First-principles data

| formula | symmetry | system | theory | remark | result |
|---|---|---|---|---|---|
| V7Co | I4/mmm | (100) surface, 8.2 Å film | HSE12s | - | computed E_g 0.00 eV |
| ordered TiSi0.75Ge0.25 | P2/m | neutral vacancy on the Ge sublattice, supercell of 32 atoms | HSE06 | - | near-Fermi-level density of states (DOS, window half-width ≈ 0.4 eV) 0.447 states/eV per atom |
| As5 Cu6 Sr2 | I4/mmm | neutral Cu antisite on the As site (site 2 of 3), supercell of 26 atoms | PBEsol | - | near-Fermi-level density of states (DOS, window half-width ≈ 0.4 eV) 0.290 states/eV per atom |
| (101)-oriented Fe2 P2 Sr1 surface | I4/mmm | slab thickness = 3.6 Å | PBEsol+SOC | - | near-Fermi-level density of states (DOS, window half-width ≈ 0.2 eV) 0.823 states/eV per atom; maximum spin magnetic moment on a single atom 1.795 μ_B; maximum on-site orbital magnetic moment (absolute value) 0.098 μ_B |
| (100)-oriented Pd4 Sn1 surface | Fdd2 | slab thickness = 9.6 Å | r²SCAN | doubtful: the cells may differ in a second way, such as a distortion that only some of them made, so their differences needn't come from the stated change | electron work function 4.93 eV |
| ZnP2 (zinc diphosphide) | Pna21 | (100) slab, slab thickness = 9.2 Å | r2SCAN+D3(BJ) | - | conduction band minimum below the vacuum level 3.59 eV |
| (100)-oriented As1 S2 Y3 surface | Immm | slab thickness = 7.9 Å | HSE06 | - | computed E_g 0.00 eV |
| Cs3SO4F | P-43m | neutral O interstitial, 36-atom cell | DSH | doubtful: differences from other cells or methods may come from unequal k-meshes, smearings or other settings | maximum spin magnetic moment on a single atom 1.809 μ_B |
| Au2 Pd3 Pt1 Zn2 | I4mm | - | r²SCAN | - | mass density 14.28 g/cm3; average nearest-neighbour interatomic distance 2.654 Å; cell parameter a 4.154 Å; c 14.00 Å; average bond length from Pd to its 13 closest atoms 2.817 Å; average bond length from Pt to its 13 closest atoms 2.818 Å |
| Ca1 Mg4 Rh1 | Pmma | - | r²SCAN | - | cell parameter a 8.677 Å; lattice constant b 4.244 Å; c 7.507 Å |
| Ta2MoSi2C5 | P3m1 | Al substituting for Si (site 1 of 2), 1 in 8 | r2SCAN+SOC | doubtful: it includes the strain energy of another functional's geometry | energy of substitution -0.55 eV |
| SrMg2H6 | P4/mmm | neutral H vacancy (site 1 of 3), 72-atom cell | PBEsol | - | total magnetization of the cell 1 μ_B; maximum spin magnetic moment on a single atom 0.024 μ_B |
| SnGe2 | Cmcm | (001) surface, 10.3 Å film, hydrogen-capped | r²SCAN | - | electron work function 3.99 eV |
| Co2GaAl | Fm-3m | (110) surface, 4.0 Å film | HSE06 | - | magnetic moment 0.83 μB per atom |
| TiTe2 (titanium ditelluride) | R-3m | neutral vacancy on the Ti sublattice, 36-atom simulation cell, Ti-rich chemical potentials | MACE-MPA-0 (machine-learned potential) | doubtful: it includes the strain energy of another functional's geometry | E_form 3.46 eV |
| Au1 C2 Cu1 V4 | P-6m2 | - | PET-OMAD-S (machine-learned potential) | - | lowest Γ-point phonon frequency excluding acoustic modes (imaginary reported as negative) 66.30 cm⁻¹ |
| Au12 Cr1 Mo2 | I4/m | - | r²SCAN | - | near-Fermi-level density of states (DOS, window half-width ≈ 0.4 eV) 0.554 states/eV per atom; spin polarisation near the Fermi level 50.37 %; maximum spin magnetic moment on a single atom 3.881 μ_B; enthalpy of mixing ΔH_mix from the I4/m end members CrAu4 and MoAu4 -51.40 meV/atom |
| CaLaSe2 | I41/amd | Br substituting for Se, 1 in 16 | HSE06 | doubtful: it includes the strain energy of another functional's geometry | energy of substitution 1.45 eV |
| ordered Hf0.2Ti0.8C | C2/m | neutral vacancy on the Ti sublattice (site 1 of 2), supercell of 30 atoms | HSE06 | - | near-Fermi-level density of states (DOS, window half-width ≈ 0.4 eV) 0.205 states/eV per atom |
| As2O3 (arsenic trioxide) | C2 | 2D sheet, number of layers: 4 | r2SCAN+rVV10 | - | conduction band minimum below the vacuum level 2.19 eV |
| As4 Ga5 In1 P2 | Pmm2 | neutral vacancy on the As sublattice (site 4 of 4), 24-atom supercell, referenced to the pure elements | HSE06 | doubtful: it includes the strain energy of another functional's geometry | E_form 2.89 eV |
| Hf1 O8 Ti2 W1 | Cmmm | - | HISS | doubtful | computed E_g 0.24 eV |
| Ge1 Si2 | P43212 | - | PET-OMAD-S (machine-learned potential) | - | second-order elastic constant C44 45.66 GPa; ν_H 0.225; empirically predicted hardness H_V 6.787 GPa; polycrystalline P-wave velocity 5.697 km s⁻¹; transverse elastic wave velocity in the polycrystal 3.392 km s⁻¹; elastic-constant Debye temperature T_D 424.7 K |
| MgHg3Zn2S6 | Cm | - | HSE06 | - | computed largest gap near E_F 1.704 eV; computed HOMO-LUMO gap 1.704 eV |
| ZrCoGe | P4/nmm | (100) surface, 5.7 Å film | r²SCAN | - | average nearest-neighbour interatomic distance 2.428 Å; film thickness t from the outermost nuclear positions 4.137 Å; shortest nearest-neighbor distance 2.332 Å |
| Al1 Zn1 Zr2 | Amm2 | - | HSE06 | - | near-Fermi-level density of states (DOS, window half-width ≈ 0.2 eV) 0.638 states/eV per atom; Fermi-surface average of v_F 4.761 10⁵ m/s |
| SO3 (sulfur trioxide) | P21/c | Cu atom occupying a S lattice site, site fraction 1/8 | HISS | - | computed largest gap near E_F 4.458 eV; computed HOMO-LUMO gap 2.096 eV; total magnetization of the cell 3 μ_B; maximum spin magnetic moment on a single atom 1.444 μ_B |
| (100)-oriented Fr1 Na2 P1 surface | Pmmn | slab thickness = 5.0 Å | HSE06 | - | computed E_g (direct) 0.818 eV |
| Pt4 Rh1 | - | film, in (110) orientation,, roughly 9 Å in thickness, corresponding to a {210} face of the cubic parent | PBEsol+DMFT | - | maximum long-time d-shell magnetic moment in the paramagnetic phase 0.250 μ_B; max. instantaneous d moment 1.306 μ_B; m*/m_band 1.088 |
| Ca1 Ge2 Pd1 Pt1 | I-4m2 | - | HSE06 | - | near-Fermi-level density of states (DOS, window half-width ≈ 0.4 eV) 0.402 states/eV per atom |
| Al3 Ru1 Sc2 | P63/mmc | - | r2SCAN+SOC | doubtful: it includes the strain energy of another functional's geometry | ΔH_f -0.71 eV atom⁻¹ |
| Zn3SSe2 | I-4m2 | P substituting for Se, 1 in 10 | HSE06 | - | computed largest gap near E_F 2.513 eV; computed HOMO-LUMO gap 0.000 eV |